DFT results

compound & symmetry & system & theory & result \\
\hline
GeAs2Se4 & R-3m & (10-17) surface, ending in Se over GeAs2Se2 & r2SCAN+rVV10 & Δz of surface Se (positive away from the slab center) -0.16 angstrom \\
(001) Rb2WBr6 surface & #12 & RbBr3 termination above W & r2SCAN+U+rVV10 & Δz of surface Br (positive away from the slab center) 0.02 angstrom; Δz of surface Rb (positive away from the slab center) -0.25 angstrom \\
Co2Pt & C2/m & (100) surface, ending in half a plane of Co over CoPt & r²SCAN & Δz of surface Co (positive away from the slab center) -0.24 angstrom \\
(10-10) Ti3N surface & #167 & Ti3N termination above Ti3N & r²SCAN & Δz of surface Ti (positive away from the slab center) -0.08 angstrom; Δz of surface N (positive away from the slab center) -0.15 angstrom \\
(110) RhSbO4 surface & #109 & 2 O termination above RhSb & r²SCAN & Δz of surface O (positive away from the slab center) 0.04 angstrom \\
(10-10) SnNbS2 surface & #194 & Nb termination above Sn2S4 & r²SCAN & Δz of surface Nb (positive away from the slab center) -0.02 angstrom \\
(001) chalcopyrite BeSnAs2 surface & - & a half layer of As termination above BeSn & r²SCAN & Δz of surface As (positive away from the slab center) 0.02 angstrom \\
(110) MgNiSnO4 surface & #74 & a half layer of Mg termination above NiSnO4 & r2SCAN+U & Δz of surface Mg (positive away from the slab center) -0.84 angstrom \\
(112) Rh2CoSn surface & #139 & Rh2CoSn termination above Rh2CoSn & r²SCAN & Δz of surface Co (positive away from the slab center) -0.04 angstrom; Δz of surface Rh (positive away from the slab center) -0.14 angstrom; Δz of surface Sn (positive away from the slab center) 0.17 angstrom \\
(100) MgRu2Ga2 surface & #127 & a half layer of Mg termination above Ga & r²SCAN & Δz of surface Mg (positive away from the slab center) -0.25 angstrom \\
ScNi & Pm-3m & (111) surface, ending in half a plane of Ni over Sc & r²SCAN & Δz of surface Ni (positive away from the slab center) -0.49 angstrom \\
Ti2GaN & P63/mmc & (10-10) surface, ending in half a plane of N over Ti2Ga & r²SCAN & Δz of surface N (positive away from the slab center) -0.15 angstrom \\
CsCl-type RuSi & Pm-3m & (111) surface, ending in half a plane of Ru over Si & r²SCAN & Δz of surface Ru (positive away from the slab center) -0.27 angstrom \\
BiS2 & C2/m & (001) surface, ending in S over S and Bi & r2SCAN+rVV10 & Δz of surface S (positive away from the slab center) 0.05 angstrom \\
(100) ordered Sn0.5Ge0.5Te surface & #62 & a half layer of Te termination above Ge, Sn, a half layer of Te, 2 Te, Sn, Ge, Ge, Sn, 2 Te and 2 Te & r2SCAN+rVV10 & Δz of surface Te (positive away from the slab center) -0.10 angstrom \\
(010) K3Pt2O4 surface & #63 & K termination above 2 K & r²SCAN & Δz of surface K (positive away from the slab center) -0.12 angstrom \\
(100) BiMnGeO5 surface & #15 & O termination above O and BiMnGeO & r2SCAN+U & Δz of surface O (positive away from the slab center) -0.23 angstrom \\
(110) double perovskite LiBa2OsO6 surface & - & 2 O termination above LiBa2OsO2 & r²SCAN & Δz of surface O (positive away from the slab center) -0.12 angstrom \\
meyerhofferite (CaB3O3(OH)5·H2O) & - & (010) surface, H termination above O2H & r2SCAN+rVV10 & Δz of surface H (positive away from the slab center) 0.19 angstrom \\
Y2VO5 & C2/c & (20-1) surface, ending in O over O & r2SCAN+U & Δz of surface O (positive away from the slab center) -0.38 angstrom \\
(0001) KNaThF6 surface & #147 & K termination above 3 F & r²SCAN & Δz of surface K (positive away from the slab center) -0.14 angstrom \\
Au3In & Pmmn & (010) surface, ending in half a plane of Au over AuIn & r²SCAN & Δz of surface Au (positive away from the slab center) -0.36 angstrom \\
(100) ScRhSi2 surface & #62 & Si (out of ScSi) termination above Sc (out of ScSi), Rh, Si, Si, Rh and ScSi & r²SCAN & Δz of surface Si (positive away from the slab center) -0.22 angstrom \\
TbCo3B2 & P6/mmm & (11-20) surface, ending in half a plane of Co over TbCoB2 & r²SCAN & Δz of surface Co (positive away from the slab center) -0.05 angstrom \\